crystal & symmetry & case & method & remark & result \\
\hline
orthorhombic Mg3SSe2 & Immm & (100) surface, thickness t = 9.5 Å & HSEsol & - & EA 3.62 eV \\
rhombohedral CaMnIn4Se8 & R3m & Ga substitutional on In (6-fold site), substituted fraction x = 1/8 & hybrid DFT (HSE06) & doubtful: the k-mesh, or the interpolation on it, may be too coarse & cell spin magnetic moment 9.969 Bohr magnetons \\
monoclinic Cs3AgAuI & C2/c & - & r²SCAN+D3(BJ) & doubtful: it includes the strain energy of another functional's geometry & formation energy -0.65 eV/atom \\
rhombohedral CaTaN2 & R-3m & (11-20) surface, thickness t = 9.4 Å & hybrid DFT (HSE06) & doubtful: it includes the strain energy of another functional's geometry & specific surface energy 1.85 J/m2 \\
monoclinic In3P2As & Pm & - & PBEsol+D3(BJ) & - & calculated E_gap (HOMO-LUMO) 0.134 eV \\
Hf6InGaN & P3m1 & - & rev-vdW-DF2 & doubtful: it includes the strain energy of another functional's geometry & enthalpy of mixing ΔH_mix from the P-3m1 end members Hf6In2N and Hf6Ga2N 9.566 meV per atom \\
LiCN4H2O & P-1 & sheet, 1 layer & HSE06+D3 & - & cleavage energy Ecl 0.71 J/m2 \\
monoclinic SrMg11Ni & C2/m & neutral Ni vacancy, pure-element reservoirs, 52-atom supercell & DFT (PBEsol) & - & energy of formation 0.78 eV \\
rhombohedral Pt5Cu3 & R-3m & Pd substitutional on Pt (site 2 of 3), 20% Pd-doped & hybrid DFT (HSE06) & - & DOS near EF (about ±0.4 eV) 0.448 states/eV per atom \\
cubic ScRuNiZn & F-43m & (110) surface, thickness t = 4.3 Å & DFT (r2SCAN) & - & specific surface energy 1.51 J/m2 \\
MnCoPtAl & F-43m & - & DFT (LDA) & - & net spin moment 1.25 μB/atom \\
trigonal BaFeO6I & P312 & (11-20) surface, thickness t = 5.2 Å & HSE12s & not the ground state & calculated bandgap energy 1.92 eV \\
orthorhombic Ca2CdAsBi & Cmc21 & - & DFT (PBEsol) & - & Debye temperature (elastic) 218.7 K \\
Hf2ZrTiSe8 & P1 & - & r²SCAN+D3(BJ) & - & calculated widest DOS gap near the Fermi level EF 0.305 eV; calculated E_gap (HOMO-LUMO) 0.305 eV \\
monoclinic SnNi3S2Se2 & C2 & neutral S vacancy, 32 atoms per supercell & DFT (r2SCAN) & - & DOS near EF (about ±0.4 eV) 0.794 states/eV per atom \\
monoclinic Sb2S3 & P21/c & 2D form, N = 2 layers & HSE06+D3 & - & EA 3.60 eV \\
Pb3SnSe4 & - & (110) film, about 12 Å thick ({100} on the underlying cubic axes), with Zn for the outermost Sn & DFT (PBEsol) & - & average nearest-neighbor distance ⟨dNN⟩ 2.762 Å; thickness between the outermost atoms 9.111 Å; substituent–host NN distance in the slab 2.464 Å \\
tetragonal Sr4MnSnO8 & P4/mmm & Se substitutional on O (next to 1 Sn), substituted fraction x = 1/16 & DFT (r2SCAN) & not the ground state & DOS near EF (about ±0.4 eV) 0.243 states/eV per atom; spin polarization ratio near the Fermi energy 25.25 %; cell spin magnetic moment 6.012 Bohr magnetons; highest spin magnetic moment among all atomic sites 2.617 Bohr magnetons \\
K2Po & Fm-3m & (111) surface, 19.1 Å film & hybrid DFT (HSE06) & - & average nearest-neighbor distance ⟨dNN⟩ 3.612 Å; slab thickness d between the centres of the outermost atoms 16.75 Å; minimum distance between any two atoms 3.590 Å \\
orthorhombic BaSr2RhO5 & Immm & (010) surface, thickness t = 11.9 Å & DFT (r2SCAN) & - & E_vac − EF 3.86 eV \\
trigonal TiMoAlN & P-3m1 & - & DFT (PBEsol) & - & DOS near EF (about ±0.4 eV) 0.604 states/eV per atom \\
monoclinic Sc2Zr3C4 & C2/m & - & DFT (PBEsol) & - & mean atomic volume 14.2 Å³/atom \\
monoclinic ordered InAs0.625Sb0.375 & Pm & Cd substitutional on In (site 8 of 8), substituted fraction x = 1/16 & mBEEF & - & calculated E_gap (HOMO-LUMO) 0.000 eV \\
Cd2Hg3S3Se2 & Imm2 & Sb substituting for Se (site 2 of 2), 1 in 6 & PET-OMat-S+D3(BJ) (machine-learned potential) & - & substitution energy 1.70 eV \\
monoclinic Ga3Al5P5As3 & Cm & - & DFT (r2SCAN) & - & calculated widest DOS gap near the Fermi level EF 1.727 eV; calculated E_gap (HOMO-LUMO) 1.727 eV \\
tetragonal RhCo2Pt & I-4m2 & (100) surface, thickness t = 3.7 Å & PBEsol+DMFT & - & calculated bandgap energy 0.00 eV \\
trigonal HfTiGe & P31m & neutral Ge vacancy (next to 6 Hf and 3 Ti), pure-element reservoirs, 27-atom supercell & DFT (PBEsol) & - & energy of formation 4.34 eV \\
tetragonal Pb4SSe2Te & P4/mmm & - & optPBE-vdW & doubtful: it includes the strain energy of another functional's geometry & formation energy -0.55 eV/atom \\
LaSeO3F & P-1 & (100) surface, 9.2 Å film & HSEsol & - & ionization energy 7.90 eV \\
monoclinic CsLiCd3O4 & Cm & neutral Cd vacancy (site 3 of 3), pure-element reservoirs, 27-atom supercell & MACE-MPA-0 (machine-learned potential) & - & energy of formation 3.12 eV \\
PdAu4In & - & (100)-oriented film, slab thickness of about 9 Å, surface indexed in the ordered cell & DFT (PBEsol) & - & E_vac − EF 5.09 eV \\
InVO4-V & - & - & TASK & - & calculated widest DOS gap near the Fermi level EF 2.245 eV; calculated E_gap (HOMO-LUMO) 2.245 eV \\